We ran r2SCAN meta-GGA on a (110) film of MgNbCo2 (about 9 Å thick, with Ir for the outermost Co) and found that its electron work function is 4.23 eV.

We ran AM05 on the (0001) surface of RhPt4 (space group R-3m) (11.2 Å film) and found that its electron work function is 5.72 eV.

When a (11-20) thin film of PtAu3 (roughly 7 Å in thickness, a {110} face of the cubic parent, outermost gold substituted with lithium) is calculated with HSE06 hybrid DFT, the electron work function is 3.27 eV.

When the (100) surface of CuO (space group I4/m) (10.3 Å film) is calculated with optPBE-vdW, the electron work function is 5.00 eV. When CuO (C2/c) is measured, the work function is 5.34 eV (photoemission).

We ran DFT-LDA on a (100) thin film of PdCu3 (≈7 Å thick, Cu → Cd substitution at the outermost Cu sites) and found that its electron work function is 4.42 eV.

We ran GGA-PBEsol on the Y2Mo2Ge2C (100) surface (space group C2/m) (4.6-Å-thick slab) and found that its electron work function is 3.68 eV.

When the YHfSb (001) surface (space group P4/nmm) (8.1-Å-thick slab) is calculated with HSE12s, the electron work function is 2.15 eV.

We ran r2SCAN+D3(BJ)-ATM+SOC on the (100) surface of HfZrAg (space group I4mm) (6.4 Å film) and found that its electron work function is 3.44 eV.